Computed values

Crystal, Space group, System, Theory, Result
Al2ScB2N5, Imm2, -, DFT (r2SCAN), softest optical mode frequency at q = 0 (negative if unstable) 65.02 cm-1
indium gallium aluminum arsenide (InGa2AlAs4), Pmm2, ε_biax = -0.8% in the (001) plane, hybrid DFT (HSE06), softest optical mode frequency at q = 0 (negative if unstable) 57.30 cm-1
copper tungsten arsenide (Cu3WAs2), P-4m2, -, PET-OMat-S (machine-learned potential), softest optical mode frequency at q = 0 (negative if unstable) 65.62 cm-1
SrOCl, C2/m, keeping the CaOCl lattice, r²SCAN+D3(BJ), softest optical mode frequency at q = 0 (negative if unstable) 89.39 cm-1
LiHSe, Cc, +1.6% uniaxial strain along [001], DFT (r2SCAN), softest optical mode frequency at q = 0 (negative if unstable) 78.90 cm-1
CsCl-type AlCo, -, ε_biax = +3% in the (111) plane, DFT-PBEsol, softest optical mode frequency at q = 0 (negative if unstable) 291.2 cm-1
ScPt2Zn, I4/mmm, -, DFT (LDA), softest optical mode frequency at q = 0 (negative if unstable) 108.1 cm-1
intermetallic Ta3Mo5, Cmmm, -, EAM (force field), softest optical mode frequency at q = 0 (negative if unstable) 99.73 cm-1
intermetallic SrCuAg, P-6m2, -, DFT-PBEsol, softest optical mode frequency at q = 0 (negative if unstable) 94.35 cm-1; phonon-limited basal-plane resistivity at 300 K 7.262 uOhm cm; phonon-induced electrical resistivity in the c direction at 300 K 14.82 uOhm cm; EPC constant λ 0.227; conduction-electron mean free path at 300 K 17.86 nm
Al5N2P3, R3m, -, DFT-PBEsol, softest optical mode frequency at q = 0 (negative if unstable) 69.43 cm-1
cesium sodium yttrium selenide (CsNaY2Se4), P-6m2, -, DFT-PBEsol, "softest optical mode frequency at q = 0 (negative if unstable) 32.02 cm-1; orientationally averaged electronic relative permittivity εr,∞ 6.040; κl,avg (300 K) 2.175 W m-1 K-1; phonon thermal conductivity perpendicular to the c-axis at 300 K 2.919 W m-1 K-1; c-axis lattice thermal conductivity at 300 K 0.687 W m-1 K-1; Tr(κL)/3 at 300 K with zero isotopic mass variance 2.190 W m-1 K-1"
LaInGa, P3m1, -, hybrid DFT (HSE06), softest optical mode frequency at q = 0 (negative if unstable) 48.05 cm-1
intermetallic Rh3NiGa2, P-3m1, -, DFT-PBEsol, softest optical mode frequency at q = 0 (negative if unstable) 102.4 cm-1
Cd5Mg2STe6, R3m, "biaxially strained by +2.4% in the (0001) plane, cell otherwise fixed", PET-MAD-S 1.6 (machine-learned potential), softest optical mode frequency at q = 0 (negative if unstable) 16.19 cm-1
lithium ruthenium silicide (LiRu2Si), Fm-3m, -, HISS, softest optical mode frequency at q = 0 (negative if unstable) 160.3 cm-1
L12 CuAu3, -, -, DFT-PBEsol, softest optical mode frequency at q = 0 (negative if unstable) 87.07 cm-1; EPC constant λ 0.196; conduction-electron mean free path at 300 K 24.99 nm